otherwise H-covered Si(110), band of the bend of SiH bonded to three Si (6 modes per cell) at the reacting site after the step SiHCl3(g) → SiHCl2* + Cl* (at two bonded surface atoms (bare Si and bare Si)), 1.3 nm² cell by r2SCAN+rVV10 (remark: the product may have lower forms) -> harmonic vibrational frequency (intensity-weighted average) 629 cm⁻¹, harmonic frequency with H replaced by D 466 cm⁻¹
monoclinic HfO2 (P21/c), interstitial N, charge +2, C1 symmetry, local vibrational mode: the highest of 2 by PBEsol at r2SCAN's lattice (remark: its lab check passed, but had no case like this) -> harmonic wavenumber 1075 cm⁻¹
α-cristobalite SiO2(101) with 4.9 single silanols per nm², band of the rock of CH3 bonded to N (the 2nd highest in wavenumber of 3 such; one mode per cell) at the reacting site after the step O-H* + Mo(NtBu)2(NMe2)2 → O-Mo(NtBu)2(NMe2)* + HNMe2, 1.6 nm² cell by GGA-PBEsol (remark: such values missed their lab check in r2SCAN+rVV10; the product may have lower forms) -> harmonic wavenumber 1092 cm⁻¹
beta-N4Si3, Vac_Si–O_i complex, charge +3, C1 symmetry, local vibrational mode: the only one, mostly of atoms other than the defect's O by HSE06 at r2SCAN's lattice -> harmonic wavenumber 1260 cm⁻¹